Simulation summary

r²SCAN ΔSCF on r²SCAN+rVV10 geometries run on AlN(0001) with 75% F coverage relative to the top-layer Al sites, surface Al atom (bonded to 3 N; 2.0 Å below the adsorbate-free surface's top heavy atom) beside intact adsorbed HNMe2, adsorbed at an areal density of 1.00/nm² (remark: its lab check passed, but had no case like this; the slab has an unscreened polarization field; the slab's own field lowers the top's lines by roughly 0.55 eV against the substrate's; its calibration, in a metal, may not carry over; a bond of the surface opens) finished: Al 2p3/2 binding energy (referenced to the vacuum level of the adsorbate-free surface, calibrated to one measured line) = 80.68 eV
PBEsol ΔSCF on r²SCAN+rVV10 geometries run on clean α-Al2O3(1-102) surface, surface Al atom (bonded to 5 O, and to S of the adsorbate; 0.2 Å below the adsorbate-free surface's top heavy atom) beside intact adsorbed EtSH, adsorbed at an areal density of 0.82/nm² (remark: its lab check passed, but had no case like this; its calibration, in a metal, may not carry over; at best metastable, as a reacted form is lower) finished: Al 2p3/2 binding energy (referenced to the vacuum level of the adsorbate-free surface, calibrated to one measured line) = 78.93 eV
PBEsol ΔSCF on r²SCAN+rVV10 geometries run on silanol-terminated SiO2 (α-cristobalite, (101) face) with 4.9 single ≡Si–OH sites per nm², Al atom (bonded to 3 O, and to O of the surface) of intact adsorbed Al(OEt)3, adsorbed at an areal density of 0.61/nm² (remark: its lab check passed, but had no case like this; its calibration, in a metal, may not carry over) finished: Al 2p3/2 binding energy (referenced to the vacuum level of the adsorbate-free surface, calibrated to one measured line) = 79.45 eV
RPBE ΔSCF on r²SCAN+rVV10 geometries run on clean Al(111) surface, surface Al atom (bonded to 2 Al, and to 2 C and 2 Co of the adsorbate; 1.8 Å above the adsorbate-free surface's top heavy atom) beside reacted dicobalt hexacarbonyl tert-butylacetylene (rearranged), adsorbed at an areal density of 0.91/nm² (remark: its lab check passed, but had no case like this; other products may be lower) finished: Al 2p3/2 core-level binding energy relative to EF (calibrated against one experimental peak) = 72.99 eV, ΔEB(Al 2p3/2) relative to the substrate line = 0.35 eV
HSE06 ΔSCF on r²SCAN+rVV10 geometries run on hydroxylated β-Ga2O3(010), with 5.8 terminal OH and 5.8 bridging OH per nm², Al atom (in C4H10AlO; bonded to O and C, and to 3 O of the surface) of the adsorbed product of the step O-H* + AlMe2(OiPr) → O-AlMe(OiPr)* + CH4, coverage 0.73 per nm² (remark: its lab check passed, but had no case like this; its calibration, in a metal, may not carry over; the product may have lower forms) finished: Al 2p3/2 binding energy (referenced to the vacuum level of the adsorbate-free surface, calibrated to one measured line) = 78.92 eV
HSE06 ΔSCF on r²SCAN+rVV10 geometries run on 2×1-reconstructed Si(100) slab with both atoms of every dimer singly Cl-terminated, Al atom (bonded to H and 2 C, and to Cl of the surface) of intact adsorbed AlHMe2, adsorbed at an areal density of 0.85/nm² (remark: its lab check passed, but had no case like this; its calibration, in a metal, may not carry over; at best metastable, as a reacted form is lower) finished: Al 2p3/2 binding energy (referenced to the vacuum level of the adsorbate-free surface, calibrated to one measured line) = 78.01 eV